Within DFT-HSE06, LiCu7Sb8F48 (Fm-3m) is found to have a calculated E_g of 0.63 eV. Sr5La6Nb4O24 (I41/a) was studied in DFT-HSE06, where its calculated E_g equals 4.68 eV. Ag3TeS (P-3, trigonal) was studied in DFT-HSE06, where its calculated E_g equals 0.00 eV. kesterite-type Cu2ZnSnSe4 was studied in DFT-r2SCAN (remark: without spin-orbit coupling), where its calculated E_g equals 0.07 eV. As measured, it has a band gap of 0.96 eV (kesterite, direct, at zone centre, optical absorption). Within r2SCANh, ordered Zr0.0625Ti0.9375O2 (P-4m2, tetragonal) is found to have a calculated E_g of 3.43 eV. Within DFT-HSE06, Ag2CuSbS4 (Pmn2_1, orthorhombic) is found to have a calculated E_g of 1.04 eV. TiV5C3 (C2/m, monoclinic) was studied in DFT-r2SCAN, where its calculated E_g equals 0.00 eV. Ag20Au15Sn (Pmm2, orthorhombic) was studied in DFT-r2SCAN, where its calculated E_g equals 0.00 eV.